Calculated properties

We ran DFT-LDA on ordered CoAl0.5Ga0.5Ge [Pmc2_1, no. 26] (m/n superlattice, m = 1, n = 1) and found that its DOS within ~0.4 eV of EF is 0.559 states/eV per atom.
When CrB-type YGe [Cmcm] is calculated with mBEEF, the DOS within ~0.4 eV of EF is 0.487 states/eV per atom.
We ran TPSS on SrNiCuSi [P6_3mc, no. 186] and found that its DOS within ~0.4 eV of EF is 0.475 states/eV per atom.
When Ba2Au3Al4As [P-4m2, no. 115] is calculated with HSE, the DOS within ~0.4 eV of EF is 0.432 states/eV per atom.
When MnFeCo2Si2 [Pmc21] (1 + 1 superlattice) is calculated with optPBE-vdW, the DOS within ~0.4 eV of EF is 0.818 states/eV per atom, the near-EF spin polarization is -23.51 % and the maximum atom-resolved spin moment is 2.659 μ_B.
We ran HISS on Pd3S [Cmcm, no. 63] and found that its DOS within ~0.4 eV of EF is 0.258 states/eV per atom.
We ran MS-B86bl on PtMn4 [I4/m] (remark: not the ground state; doubtful) and found that its DOS within ~0.4 eV of EF is 1.380 states/eV per atom.
We ran OFR2 on Nb5Pd [P4/mmm, no. 123] and found that its DOS within ~0.4 eV of EF is 1.042 states/eV per atom.
We ran GGA-PBEsol on TiPdGe [Pnma] (remark: doubtful: the average over energy may be far from the value at the Fermi level itself, and can even change the other way) and found that its DOS within ~0.4 eV of EF is 0.467 states/eV per atom.
When Ti5Cr [P-62m, no. 189] is calculated with optB88-vdW, the DOS within ~0.4 eV of EF is 1.517 states/eV per atom, the near-EF spin polarization is 16.69 % and the maximum atom-resolved spin moment is 2.452 μ_B.
We ran GGA-PBEsol on ZrSnS2TeSe [Cc, no. 9] (m/n superlattice, m = 1, n = 1) and found that its DOS within ~0.4 eV of EF is 0.241 states/eV per atom.
We ran DFT-LDA on TiPtCuAu [I-4m2, no. 119] and found that its DOS within ~0.4 eV of EF is 0.785 states/eV per atom, its maximum atom-resolved spin moment is 0.000 μ_B and its near-EF spin polarization is 6.31 %.
When Zr3Ta3Al2 [R32, no. 155] is calculated with HSE, the DOS within ~0.4 eV of EF is 0.905 states/eV per atom.
We ran GGA-PBEsol on Al3Ga3N3P2As [Pm, no. 6] (m/n superlattice, m = 1, n = 1) and found that its DOS within ~0.4 eV of EF is 0.047 states/eV per atom.
When ordered Mo0.5W0.5N [P-6m2, no. 187] (m/n superlattice, m = 1, n = 1) is calculated with GGA-PBEsol, the DOS within ~0.4 eV of EF is 0.534 states/eV per atom.
We ran DFT-LDA on NbRuCoAl [F-43m, no. 216] and found that its DOS within ~0.4 eV of EF is 0.848 states/eV per atom, its near-EF spin polarization is 13.06 % and its maximum atom-resolved spin moment is 0.378 μ_B.
We ran HSE on TaNbPt [Fmmm, no. 69] and found that its DOS within ~0.4 eV of EF is 0.597 states/eV per atom.
When Hf3Zr3MnInBi [P-6, no. 174] (m/n superlattice, m = 1, n = 1) is calculated with revTPSS, the DOS within ~0.4 eV of EF is 0.987 states/eV per atom.
When LuScCu2Si2 [P-6m2, no. 187] (m/n superlattice, m = 2, n = 2) is calculated with WC, the DOS within ~0.4 eV of EF is 0.424 states/eV per atom.
We ran WC on ordered Sr0.5Ca0.5MgCu2 [P4/mmm, no. 123] (m/n superlattice, m = 1, n = 1) and found that its DOS within ~0.4 eV of EF is 0.442 states/eV per atom.
When OsRuAl4 [P2_1/c, no. 14] (m/n superlattice, m = 2, n = 2) is calculated with r²SCAN (remark: doubtful: differences from other cells or methods may come from unequal k-meshes, smearings or other settings), the DOS within ~0.4 eV of EF is 0.354 states/eV per atom.
When V2SnSb [Pmmm, no. 47] (m/n superlattice, m = 1, n = 1) is calculated with r²SCAN, the DOS within ~0.4 eV of EF is 0.650 states/eV per atom.
When TiIrRhZn [F-43m, no. 216] is calculated with AM05 (remark: doubtful: the average over energy may be far from the value at the Fermi level itself, and can even change the other way), the DOS within ~0.4 eV of EF is 0.268 states/eV per atom.
When TiCd [P4/nmm, no. 129] is calculated with r²SCAN, the DOS within ~0.4 eV of EF is 0.653 states/eV per atom.